First-principles data

Q: What does r2SCAN+rVV10 give for Na4LiPa3Te8 (R-3m)?
A: The ΔH_f is -1.11 eV/atom.

Q: What does r2SCAN+rVV10 give for Tl2PuCl6 (C2/m)?
A: The ΔH_f is -1.77 eV/atom.

Task: estimate the r²SCAN result for MgZrTeO6 (P-31c).
Answer: ΔH_f -2.31 eV/atom

Q: What does r2SCAN+rVV10 give for RbTlMnSe2 (C2/m)?
A: The ΔH_f is -0.95 eV/atom.

Q: What does r²SCAN give for La6In2O (Fm-3m)?
A: The ΔH_f is -0.97 eV/atom.

Task: estimate the r2SCAN+U+rVV10 result for RbLiFe2Br8 (C2/m).
Answer: ΔH_f -1.05 eV/atom

Q: What does r2SCAN+rVV10 give for C6H5NO5S (P-1)?
A: The ΔH_f is -0.55 eV/atom.

Task: estimate the r²SCAN result for Pd4AuB (C2/c).
Answer: ΔH_f -0.23 eV/atom

Task: estimate the r2SCAN+rVV10 result for Na3SmEr2Te6 (C2/m).
Answer: ΔH_f -1.56 eV/atom

Q: What does r²SCAN give for DyRhZn (Pnma)?
A: The ΔH_f is -0.79 eV/atom.

Task: estimate the r²SCAN result for SrGdCuSe2S (Cmcm).
Answer: ΔH_f -1.83 eV/atom

Task: estimate the r2SCAN+rVV10 result for Cs2TeAt6 (Fm-3m).
Answer: ΔH_f -0.79 eV/atom

Q: What does r²SCAN give for CoPt2 (Cm)?
A: The ΔH_f is -0.05 eV/atom.

Task: estimate the r2SCAN+rVV10 result for SrCuScTe3 (Cmcm).
Answer: ΔH_f -1.31 eV/atom

Q: What does r²SCAN give for Ni2IrSb (P4/mmm)?
A: The ΔH_f is -0.06 eV/atom.

Task: estimate the r²SCAN result for LaTiIr2Ga (I-4m2).
Answer: ΔH_f -0.86 eV/atom

Q: What does r2SCAN+rVV10 give for K2YNpSe4 (P2/m)?
A: The ΔH_f is -1.93 eV/atom.

Q: What does r²SCAN give for Sc6Rh5Ga (Immm)?
A: The ΔH_f is -0.97 eV/atom.

Q: What does r²SCAN give for NiPd6Ga (Cmmm)?
A: The ΔH_f is -0.22 eV/atom.

Q: What does r2SCAN+U+rVV10 give for Fe(SO4)2 (C2/m)?
A: The ΔH_f is -1.29 eV/atom.

Task: estimate the r²SCAN result for YCu2AlSi (I4mm).
Answer: ΔH_f -0.53 eV/atom

Task: estimate the r²SCAN result for FePt12Al3 (P4/mmm).
Answer: ΔH_f -0.61 eV/atom

Q: What does r²SCAN give for CrSn2Se4 (Pbam)?
A: The ΔH_f is -0.51 eV/atom.

Q: What does r²SCAN give for Ag5Pb2O6 (P-31m)?
A: The ΔH_f is -0.57 eV/atom.